DFT results

Crystal & Space group & System & Functional & Result \\
\hline
KSnBi & No. 186 & - & PBEsol & G_Hill 12.33 GPa; Hill-averaged Young's modulus 31.04 GPa; C11 42.79 GPa; C12 16.35 GPa; C13 12.89 GPa; C33 28.08 GPa \\
elpasolite Rb2NaInF6 & - & - & PET-OMAD-S (machine-learned potential) & G_Hill 22.05 GPa; Hill-averaged Young's modulus 55.71 GPa; C11 76.04 GPa; C12 20.80 GPa; C44 18.96 GPa; Hill-averaged Poisson ratio 0.263 \\
NbZr2CN2 & No. 107 & - & MACE-MPA-0 (machine-learned potential) & G_Hill 134.7 GPa; Hill-averaged Young's modulus 345.3 GPa; C11 449.6 GPa; C12 216.5 GPa; C13 131.9 GPa; C33 515.1 GPa \\
OsAl2 & No. 139 & - & PET-OMAD-S (machine-learned potential) & G_Hill 118.8 GPa; Hill-averaged Young's modulus 293.8 GPa; C11 286.2 GPa; C12 147.2 GPa; C13 125.5 GPa; C33 304.7 GPa \\
ordered Sc0.5In0.5N & No. 115 & +2% biaxial strain in the (001) plane & PBEsol & G_Hill 43.68 GPa; Hill-averaged Young's modulus 118.1 GPa; C11 223.0 GPa; C12 80.69 GPa; C13 118.6 GPa \\
ScYAlN3 & No. 156 & - & PBEsol & G_Hill 125.4 GPa; Hill-averaged Young's modulus 312.0 GPa; C11 374.3 GPa; C12 129.5 GPa; C13 97.61 GPa \\
Y3MgTl2 & No. 164 & - & PET-OMAD-S (machine-learned potential) & G_Hill 25.88 GPa; Hill-averaged Young's modulus 67.18 GPa; frequency of the highest optical mode at Γ in the computed cell 234.1 cm⁻¹; excess enthalpy over a mechanical mixture of Pm-3m YTl and Pm-3m YMg -60.91 meV atom⁻¹; Hill-averaged Poisson ratio 0.298; polycrystalline longitudinal elastic wave velocity vl 3.472 km/s \\
vacancy-ordered double perovskite Rb2PtCl6 & - & - & PBEsol & G_Hill 7.85 GPa; Hill-averaged Young's modulus 19.77 GPa; C11 22.03 GPa; C12 9.60 GPa; C44 9.17 GPa \\